{"formula": "a Si dangling bond (backed by two O and one Si) near the interface of SiO2 on Si0.75Ge0.25(110) strained to Si", "case": "1.4 Å into the amorphous SiO2 from interface 1, total charge 0, reaction: Si• + NH3 → Si-NH2 + H", "xc": "r²SCAN", "remark": "one path at one site in one model; the released atom ends up bonded, not free; an end point may not be fully relaxed; the path dips below its end; not checked against measurements", "reaction energy, ΔE [eV]": -0.50}